Calculated properties

MoCo<sub>2</sub>B<sub>4</sub>(100) (Immm), film thickness 6.0 Å
functional: GGA-PBE
density of states within about 0.2 eV of the Fermi level: 0.507 states/eV per atom

NiSePS<sub>2</sub> (C2), freestanding sheet, 2-layer-thick film
functional: PBE+D3(BJ)
cleavage energy: 0.39 J/m²

AuGaGeTe<sub>2</sub>Se<sub>2</sub> (C2)
functional: MACE-MPA-0 (machine-learned potential)
bulk modulus: 29 GPa

CsZnBr<sub>3</sub> (P6<sub>3</sub>/mmc)
functional: GGA-PBEsol
remark: doubtful
hole mass (harmonic mean over directions): 1.032 m_e